Calculated properties

Q: What does r2SCAN+rVV10 give for the reaction [C5H7O2]* + Ti(NMe2)4 → NMe2* + [C5H7O2]Ti(NMe2)3 (Ti(NMe2)4 = tetrakis(dimethylamido)titanium) at a full inhibitor layer of acetylacetone (enol) (bound by Hacac + NH2* → C5H7O2* + NH3; 3.4 per nm²) on NH2/NH-terminated amorphous Si3N4 (4.3 NH2/nm², 4.3 NH/nm²) (surface cell area 1.16 nm²) (remark: not checked against measurements; from a constrained structure, not a true saddle; its edge-sharing tetrahedra may be unusually reactive; one patch of a glass that a learned potential made; the slab has a lower form)?
A: The ETS − E(separated reactants) is 4.60 eV and the activation barrier from the adsorbed state is 5.34 eV.

Q: What does rev-vdW-DF2//r2SCAN+rVV10 give for the reaction O-H* + HfCl4 → O-HfCl3* + HCl at a full inhibitor layer of benzotriazole (bound by benzotriazole + OH* → C6H4N3* + H2O; 2.1 per nm²), less one molecule per cell, on non-crystalline SiO2 with 4.1 surface OH groups per square nanometer (surface cell area 1.45 nm²) (remark: not checked against measurements; one patch of a glass that a learned potential made; the reference layer relaxed to a lower form; the slab has a lower form)?
A: The ETS − E(separated reactants) is -0.02 eV, the activation barrier from the adsorbed state is 1.13 eV, the transition-state energy difference between the inhibited and uninhibited surfaces (inhibited − uninhibited, each at its best site) is 0.44 eV, the energy change of reaction from isolated reactants to adsorbed products is -0.26 eV and the E(separated products) − E(separated reactants) is -0.32 eV.

Q: What does r2SCAN+rVV10 give for the reaction O-H* + MoOF4 → O-MoOF3* + HF at a full inhibitor layer of aniline (bound by aniline + OH* → C6H6N* + H2O; 4.5 per nm²) on non-crystalline Al2O3 with 7.2 surface OH groups per square nanometer (surface cell area 1.11 nm²) (remark: not checked against measurements; from a constrained structure, not a true saddle; one patch of a glass that a learned potential made; the slab has a lower form; the true top may be higher)?
A: The ETS − E(separated reactants) is 1.21 eV, the activation barrier from the adsorbed state is 1.68 eV and the transition-state energy difference between the inhibited and uninhibited surfaces (inhibited − uninhibited, each at its best site) is 2.54 eV.

Task: estimate the r2SCAN+rVV10 result for the reaction [C2H3O2]* + Ru(chd)(CO)3 → [C2H3O2]Ru(chd)(CO)2* + CO (Ru(chd)(CO)3 = tricarbonyl(1,3-cyclohexadiene)ruthenium) at a full inhibitor layer of acetic acid (bound by AcOH → C2H3O2* + ½ H2; 7.6 per nm²) on clean (0001) facet of Ru (surface cell area 1.57 nm²) (remark: not checked against measurements; an unconfirmed saddle).
Answer: ETS − E(separated reactants) 1.92 eV and activation barrier from the adsorbed state 2.38 eV

Task: estimate the r2SCAN+rVV10 result for the reaction HfCp2Cl2 → Hf(C5H5)2Cl* + Cl* (HfCp2Cl2 = dichlorobis(cyclopentadienyl)hafnium) at a full inhibitor layer of acetic acid (bound by AcOH → C2H3O2* + ½ H2; 7.4 per nm²) on clean (110) facet of W (surface cell area 1.48 nm²) (remark: not checked against measurements; from a constrained structure, not a true saddle).
Answer: ETS − E(separated reactants) 6.06 eV and activation barrier from the adsorbed state 6.61 eV